Compound  Symmetry  System  Theory  S off-site displacement Δr [Å]
cubic BAs  F-43m  S on As's site, neutral, 1 unpaired electron  DFT-r2SCAN  0.20